optB88-vdW//rev-vdW-DF2 run on CCC adsorbate on D0₂₃-type ZrAl3(110), Al termination (remark: the same calculation in rev-vdW-DF2 missed its lab check) finished: formation energy ΔEf with respect to gaseous CH4 and H2 = 4.13 eV
HSE06 (relaxed in HSE06) run on O interstitial in 3:2:1 (In:Ga:Zn) amorphous In-Ga-Zn oxide, relative to (1/2)O2 with EF at the CB minimum, site whose relaxed q = 0 state is a peroxy group, bonds in Å: first O to Ga 1.88 and In 2.26, second O to In 2.10 and 2.24 (remark: a learned potential made the glass; not checked against measurements, and a related check on crystals missed; one site in one model) finished: E_f (q = 0) = 0.80 eV, E_f (q = -1) = 0.48 eV, E_f (q = -2) = -1.00 eV
HISS run on a Ga vacancy near the interface of HfO2 on GaN(0001), 4.2 Å into the GaN from interface 2, the N face, (000-1), of GaN against HfO2, at a site bonded to 4 N, Fermi level at the VBM of GaN, against α-Ga (remark: one site in one model; the defect moves or rebonds away from this site; includes a wider rearrangement of the stack; not converged with the cell's size; a hybrid's energy for a metal is a doubtful reference; not checked against measurements) finished: E_f (q = +4) = 2.08 eV
HSE run on Sc on Hf's site near the interface of amorphous HfO2 on amorphous SiO2, 0.0 Å into the amorphous HfO2 from interface 2, at a site bonded to 7 O, Fermi level at the VBM of amorphous HfO2, against hcp Sc and hcp Hf (remark: one site in one model; a hybrid's energy for a metal is a doubtful reference; not checked against measurements) finished: E_f (q = +1) = 1.63 eV, E_f (q = 0) = 2.49 eV, E_f (q = -1) = 3.06 eV